First-principles data

ZrFe4SiGe in Cmmm / DFT-LDA (remark: doubtful: it includes the strain energy of another functional's geometry) / mixing energy relative to ZrFe4Si2 and ZrFe4Ge2 in the P42/mnm structure: 0.549 meV/atom